Calculated properties

| compound | symmetry | system | theory | a-axis ρ₀λ figure of merit in the constant-mean-free-path approximation [×10⁻¹⁶ Ω m²] | c-axis ρ₀λ figure of merit in the constant-mean-free-path approximation [×10⁻¹⁶ Ω m²] | resistivity-mean free path product ρλ in the constant-λ approximation (from the orientationally averaged conductivity) [×10⁻¹⁶ Ω m²] |
|---|---|---|---|---|---|---|
| MgNi6Si6 | P6/mmm | r2SCAN structure | PBEsol | 22.6 | 8.25 | 14.3 |
| Au₃GeSr | P4/nmm, no. 129 | at the r2SCAN equilibrium geometry | LAK | 16.9 | 11.7 | 14.7 |
| CdZr₂ | I4/mmm, no. 139 | at the r2SCAN equilibrium geometry | r²SCAN+SOC | 11.5 | 17.8 | 13.0 |
| PbS₆Ta₃ | P6₃/mcm, no. 193 | at the r2SCAN equilibrium geometry | LAK | 26.8 | 423 | 38.9 |